Within PBEsol, diffusion of the pair of substitutional S and a vacancy on Si sites along the Σ5 (310)[001] symmetric tilt grain boundary in fluorite CoSi2 (remark: not checked against measurements; a lower path may exist) is found to have a migration barrier (along [001]) of 2.39 eV, a migration barrier (along [1-30]) of 3.08 eV, a migration barrier in the easiest direction minus the bulk's of 0.52 eV and a migration barrier in the easiest direction minus the bulk's, plus the segregation energy of -1.78 eV.
Within optB86b-vdW on r2SCAN geometries, Fe diffusion by exchange with a vacancy in NTa [P-62m, No. 189] (Ta-site substitutional–vacancy pair, vacancy also on the Ta site) (remark: not checked against measurements; activation energies built on it missed their lab check) is found to have a migration barrier (along [001]) of 3.53 eV, a upper bound on the migration barrier (within the (001) plane) of 4.28 eV, a upper bound on the migration barrier (in all three dimensions) of 4.39 eV and a top of the highest hop in which the guest moves (above the lowest guest-vacancy pair) of 2.60 eV.
Within RPBE on r2SCAN geometries, Au migration by the vacancy mechanism in Ru2Al3 [I4/mmm] (starting from Au on Al's site and a vacancy of Al, whose lowest pair has Au moved to Ru's site) (remark: not checked against measurements; an upper bound; activation energies built on it missed their lab check) is found to have a migration barrier (within the (001) plane) of 1.11 eV, a upper bound on the migration barrier (in all three dimensions) of 2.37 eV and a top of the highest hop in which the guest moves (above the lowest guest-vacancy pair) of 0.18 eV.
Within PBEsol on r2SCAN geometries, Be diffusion by exchange with a vacancy in NbSi2 [P6222, No. 180] (Si-site substitutional–vacancy pair, vacancy also on the Si site) (remark: not checked against measurements; activation energies built on it missed their lab check) is found to have a migration barrier (within the (001) plane) of 0.89 eV, a upper bound on the migration barrier (in all three dimensions) of 1.08 eV and a top of the highest hop in which the guest moves (above the lowest guest-vacancy pair) of 0.89 eV.
Within optB86b-vdW on r2SCAN geometries, Be diffusion by exchange with a vacancy in Al2Pt [Fm-3m, No. 225] (Al-site substitutional–vacancy pair, vacancy also on the Al site) (remark: not checked against measurements; activation energies built on it missed their lab check) is found to have a migration barrier (in all three dimensions) of 0.93 eV and a top of the highest hop in which the guest moves (above the lowest guest-vacancy pair) of 0.93 eV.
Within r2SCAN, diffusion of the pair of substitutional Cu and a vacancy on Si sites along the (112)[1-10] symmetric tilt grain boundary in C11b MoSi2 (remark: not checked against measurements) is found to have a migration barrier (along [1-10]) of 1.45 eV, a migration barrier (along [11-1]) of 1.95 eV, a migration barrier in the easiest direction minus the bulk's of 0.86 eV and a migration barrier in the easiest direction minus the bulk's, plus the segregation energy of -1.19 eV.
Within r2SCAN, Sb diffusing interstitially in N5Ta4 [I4/m, No. 87] (remark: not checked against measurements; a lower, disordered structure isn't counted; a lower resting form isn't counted; a lower path may be missing) is found to have a migration barrier (along [001]) of 3.94 eV, a upper bound on the migration barrier (in all three dimensions) of 4.34 eV, a solution energy at the highest saddle (against bulk Sb) of 11.39 eV and a migration barrier as a true interstitial, never resting on a host atom's site of 3.74 eV.
diffusion of the pair of substitutional Sn and a vacancy on Si sites along the (110) twin boundary in MnP-type NiSi was studied in PBEsol (remark: not checked against measurements), where its migration barrier (along [001]) equals 2.11 eV, its migration barrier (along [1-10]) equals 2.11 eV, its migration barrier in the easiest direction minus the bulk's equals 0.58 eV and its migration barrier in the easiest direction minus the bulk's, plus the segregation energy equals -0.55 eV.
Within r2SCAN, diffusion of the Ti vacancy along the Σ13 (510)[001] symmetric tilt grain boundary in rock-salt TiN (remark: not checked against measurements) is found to have a migration barrier (along [001]) of 2.90 eV, a migration barrier (along [1-50]) of 3.83 eV, a migration barrier in the easiest direction minus the bulk's of -0.97 eV and a migration barrier in the easiest direction minus the bulk's, plus the segregation energy of -1.48 eV.
Within PBEsol on r2SCAN geometries, Ir diffusion by exchange with a vacancy in Ni2Si [Pnma, No. 62] (replacing nickel, paired with a nickel vacancy, b the shortest and c the longest axis) (remark: not checked against measurements; activation energies built on it missed their lab check) is found to have a migration barrier (along [010]) of 1.46 eV, a upper bound on the migration barrier (within the (100) plane) of 1.98 eV, a upper bound on the migration barrier (in all three dimensions) of 2.40 eV and a top of the highest hop in which the guest moves (above the lowest guest-vacancy pair) of 1.46 eV.
Within r2SCAN, Ta migration by the interstitial mechanism in WC [P-6m2] (remark: not checked against measurements; a lower path may be missing) is found to have a migration barrier (in all three dimensions) of 3.74 eV, a solution energy at the highest saddle (against bulk Ta) of 15.07 eV and a migration barrier as a true interstitial, never resting on a host atom's site of 2.97 eV.
Within r2SCAN, diffusion of the O self-interstitial in bulk rock-salt MgO (with charge 0) (remark: this method missed its lab check) is found to have a migration barrier of 1.18 eV.